Computed values

With r2SCAN meta-GGA, we obtain for KCdBiBr6 [P312] a Voigt–Reuss–Hill shear modulus of 5.54 GPa, an E_VRH of 14.71 GPa, a C11 of 29.68 GPa, a C12 of 16.21 GPa and a C13 of 9.92 GPa. With PET-OMat-S (machine-learned potential), we obtain for MnFe2Si3 [Cmmm] a Voigt–Reuss–Hill shear modulus of 91.18 GPa, an E_VRH of 232.3 GPa, a ν_H of 0.274, a polycrystalline longitudinal elastic wave velocity v_l of 7.477 km s⁻¹, a shear sound speed (polycrystalline) of 4.173 km s⁻¹ and a Debye temperature from elastic constants of 584.4 K. With r2SCAN meta-GGA, we obtain for MgAs2O6 [P-31m] a Voigt–Reuss–Hill shear modulus of 92.93 GPa, an E_VRH of 232.5 GPa, a C11 of 390.6 GPa, a C12 of 147.0 GPa and a C13 of 58.50 GPa. With GGA-PBEsol, we obtain for Ba2CdO6W [Fm-3m, No. 225] (on the lattice of Ba2ZnWO6) a Voigt–Reuss–Hill shear modulus of 77.13 GPa, an E_VRH of 205.8 GPa, a C11 of 352.4 GPa, a C12 of 133.4 GPa and a C44 of 60.80 GPa. Calculations on BiOSe [I4/mmm, No. 139] with GGA-PBEsol yield a Voigt–Reuss–Hill shear modulus of 19.92 GPa, an E_VRH of 55.06 GPa, a C11 of 131.6 GPa, a C12 of 78.67 GPa and a C13 of 43.30 GPa. With PET-OMat-S (machine-learned potential), we obtain for Pd3Se2 [Cmcm] a Voigt–Reuss–Hill shear modulus of 27.40 GPa, an E_VRH of 76.07 GPa, a ν_H of 0.388, a polycrystalline longitudinal elastic wave velocity v_l of 4.077 km s⁻¹, a shear sound speed (polycrystalline) of 1.743 km s⁻¹ and a Debye temperature from elastic constants of 225.6 K. With PET-MAD-S 1.6 (machine-learned potential), we obtain for F5PtRb2 [P4/mmm, No. 123] a Voigt–Reuss–Hill shear modulus of 13.66 GPa, an E_VRH of 35.09 GPa, a C11 of 39.26 GPa, a C12 of 7.72 GPa, a C13 of 10.79 GPa and a C33 of 149.4 GPa. Calculations on CaCsFeH6Rb [P3m1, No. 156] with PET-OMat-S (machine-learned potential) yield a Voigt–Reuss–Hill shear modulus of 13.07 GPa, an E_VRH of 31.23 GPa, a C11 of 30.04 GPa, a C12 of 9.21 GPa, a C13 of 2.53 GPa and a C33 of 72.37 GPa. With SevenNet-l3i5 (machine-learned potential), we obtain for CrIn12 [Im-3, No. 204] (remark: not the ground state) a Voigt–Reuss–Hill shear modulus of 2.15 GPa, an E_VRH of 6.34 GPa, a C11 of 43.18 GPa, a C12 of 38.36 GPa, a C44 of 2.00 GPa and a ν_H of 0.474. With PET-OMat-S (machine-learned potential), we obtain for Cr3Ge2V3 [Pmm2, No. 25] a Voigt–Reuss–Hill shear modulus of 107.3 GPa, an E_VRH of 272.9 GPa, a ν_H of 0.272, a polycrystalline longitudinal elastic wave velocity v_l of 6.789 km s⁻¹, a shear sound speed (polycrystalline) of 3.802 km s⁻¹ and a Debye temperature from elastic constants of 540.1 K. Calculations on AlScSnZn [Pmmm, No. 47] with SevenNet-l3i5 (machine-learned potential) yield a Voigt–Reuss–Hill shear modulus of 25.59 GPa, an E_VRH of 68.14 GPa, a ν_H of 0.332, a polycrystalline longitudinal elastic wave velocity v_l of 4.265 km s⁻¹, a shear sound speed (polycrystalline) of 2.141 km s⁻¹ and a Debye temperature from elastic constants of 267.7 K. Calculations on Ti2W3Ni [C2] with EAM (force field) (remark: doubtful: the cell is unstable against strain in DFT) yield a Voigt–Reuss–Hill shear modulus of 33.58 GPa, an E_VRH of 94.44 GPa, a ν_H of 0.406, a polycrystalline longitudinal elastic wave velocity v_l of 4.173 km s⁻¹, a shear sound speed (polycrystalline) of 1.660 km s⁻¹ and a Debye temperature from elastic constants of 222.1 K. With SevenNet-l3i5 (machine-learned potential), we obtain for CaCu [P63/mmc, No. 194] a Voigt–Reuss–Hill shear modulus of 8.87 GPa, an E_VRH of 23.17 GPa, a C11 of 57.02 GPa, a C12 of 38.49 GPa, a C13 of 7.81 GPa and a C33 of 14.64 GPa. Calculations on Fe8Al [I4/mmm] with PET-OMat-S (machine-learned potential) yield a Voigt–Reuss–Hill shear modulus of 77.94 GPa, an E_VRH of 196.3 GPa, a C11 of 202.9 GPa, a C12 of 108.4 GPa, a C13 of 100.5 GPa and a C33 of 199.3 GPa. With MACE-MPA-0 (machine-learned potential), we obtain for MoRhTi2 [Pm-3m, No. 221] a Voigt–Reuss–Hill shear modulus of 65.34 GPa, an E_VRH of 175.1 GPa, a highest phonon frequency at q = 0 for the cell used in the calculation of 285.2 1/cm, a relative energy vs. Fm-3m ordering of 2.220 meV/atom, a ν_H of 0.340 and a polycrystalline longitudinal elastic wave velocity v_l of 5.791 km s⁻¹. Calculations on Ag2Br4KRb5 [C2/m, No. 12] with GGA-PBEsol yield a Voigt–Reuss–Hill shear modulus of 5.76 GPa, an E_VRH of 14.82 GPa, a ν_H of 0.287, a polycrystalline longitudinal elastic wave velocity v_l of 2.384 km s⁻¹ and a shear sound speed (polycrystalline) of 1.304 km s⁻¹. With PET-MAD-S 1.6 (machine-learned potential), we obtain for CdK2Se4Si [I-42m, No. 121] (remark: doubtful: the cell is unstable against strain in DFT) a Voigt–Reuss–Hill shear modulus of 5.71 GPa, an E_VRH of 16.06 GPa, a C11 of 34.17 GPa, a C12 of 27.56 GPa, a C13 of 19.08 GPa and a C33 of 60.53 GPa. With PET-MAD-S 1.6 (machine-learned potential), we obtain for Hg4SeSnTe4 [I4/mmm, No. 139] a Voigt–Reuss–Hill shear modulus of 18.44 GPa, an E_VRH of 48.97 GPa, a C11 of 90.18 GPa, a C12 of 45.51 GPa, a C13 of 37.21 GPa and a C33 of 44.51 GPa. With MACE-MPA-0 (machine-learned potential), we obtain for Co4Sc2TiZr [P4/mmm, No. 123] a Voigt–Reuss–Hill shear modulus of 51.14 GPa, an E_VRH of 136.5 GPa, a C11 of 200.2 GPa, a C12 of 109.7 GPa, a C13 of 99.48 GPa and a C33 of 216.1 GPa. Calculations on TiPtAl2 [P21/m] with PET-OMat-S (machine-learned potential) yield a Voigt–Reuss–Hill shear modulus of 61.40 GPa, an E_VRH of 160.4 GPa, a ν_H of 0.306, a polycrystalline longitudinal elastic wave velocity v_l of 5.243 km s⁻¹, a shear sound speed (polycrystalline) of 2.772 km s⁻¹ and a Debye temperature from elastic constants of 370.6 K. With PET-OMat-S (machine-learned potential), we obtain for Ag2Al2STe3 [Pc, No. 7] (P1 order with 42% unlike pairs) a Voigt–Reuss–Hill shear modulus of 16.57 GPa, an E_VRH of 44.09 GPa, a highest phonon frequency at q = 0 for the cell used in the calculation of 387.7 1/cm, a relative energy vs. C2 ordering of 7.305 meV/atom, a ν_H of 0.331 and a polycrystalline longitudinal elastic wave velocity v_l of 3.643 km s⁻¹. With PET-OMat-S (machine-learned potential), we obtain for MnRh2Zr [P4/mmm, No. 123] a Voigt–Reuss–Hill shear modulus of 70.45 GPa, an E_VRH of 184.6 GPa, a highest phonon frequency at q = 0 for the cell used in the calculation of 219.9 1/cm, a ν_H of 0.310, a polycrystalline longitudinal elastic wave velocity v_l of 5.283 km s⁻¹ and a shear sound speed (polycrystalline) of 2.772 km s⁻¹. Calculations on CCr2GeLaSi [P4mm, No. 99] with PET-OMat-S (machine-learned potential) yield a Voigt–Reuss–Hill shear modulus of 99.34 GPa, an E_VRH of 236.8 GPa, a C11 of 287.5 GPa, a C12 of 86.94 GPa, a C13 of 52.30 GPa and a C33 of 213.7 GPa. Calculations on NiTa [Pm-3m, No. 221] with EAM (force field) (remark: doubtful: the cell is unstable against strain in DFT) yield a Voigt–Reuss–Hill shear modulus of 34.93 GPa, an E_VRH of 97.55 GPa, a C11 of 162.5 GPa, a C12 of 154.3 GPa, a C44 of 97.65 GPa and a ν_H of 0.397. Calculations on C14H8S2 [P21/c, No. 14] with PET-OMAD-S+D3(BJ) (machine-learned potential) yield a Voigt–Reuss–Hill shear modulus of 5.48 GPa, an E_VRH of 14.30 GPa and a ν_H of 0.305. Calculations on CdSe3TeZn3 [R3m, No. 160] with Stillinger-Weber (force field) yield a Voigt–Reuss–Hill shear modulus of 29.31 GPa, an E_VRH of 76.63 GPa, a C11 of 123.0 GPa, a C12 of 52.49 GPa, a C13 of 39.26 GPa and a C33 of 95.49 GPa. Calculations on Hg3Ir2Sc3 [P-62m, No. 189] with MACE-MPA-0 (machine-learned potential) yield a Voigt–Reuss–Hill shear modulus of 37.32 GPa, an E_VRH of 98.52 GPa, a C11 of 160.3 GPa, a C12 of 80.17 GPa, a C13 of 62.07 GPa and a C33 of 111.8 GPa. With SevenNet-0 (machine-learned potential), we obtain for BaO6RuTi [P-31m, No. 162] a Voigt–Reuss–Hill shear modulus of 21.61 GPa, an E_VRH of 58.70 GPa, a highest phonon frequency at q = 0 for the cell used in the calculation of 632.5 1/cm, a relative energy vs. P312 ordering of 74.43 meV/atom, a ν_H of 0.358 and a polycrystalline longitudinal elastic wave velocity v_l of 4.633 km s⁻¹. With MEAM (force field), we obtain for Co4Cr3Fe [P21/m, No. 11] a Voigt–Reuss–Hill shear modulus of 45.66 GPa, an E_VRH of 126.9 GPa, a highest phonon frequency at q = 0 for the cell used in the calculation of 263.7 1/cm, a relative energy vs. Fmm2 ordering of 0.175 meV/atom, a ν_H of 0.389 and a polycrystalline longitudinal elastic wave velocity v_l of 5.552 km s⁻¹. Calculations on Fe5Ni2Pt [I4/mmm, No. 139] with PET-OMat-S (machine-learned potential) yield a Voigt–Reuss–Hill shear modulus of 56.55 GPa, an E_VRH of 151.2 GPa, a C11 of 184.2 GPa, a C12 of 153.2 GPa, a C13 of 120.8 GPa and a C33 of 229.0 GPa. With SevenNet-l3i5 (machine-learned potential), we obtain for Ga2Al5Sb7 [R3m] a Voigt–Reuss–Hill shear modulus of 16.56 GPa, an E_VRH of 43.53 GPa, a C11 of 63.34 GPa, a C12 of 28.05 GPa, a C13 of 25.48 GPa and a C33 of 66.80 GPa. With MACE-MPA-0 (machine-learned potential), we obtain for AuIn2Ti3 [P4/mmm, No. 123] a Voigt–Reuss–Hill shear modulus of 46.31 GPa, an E_VRH of 120.5 GPa, a C11 of 154.9 GPa, a C12 of 58.90 GPa, a C13 of 85.90 GPa and a C33 of 136.7 GPa.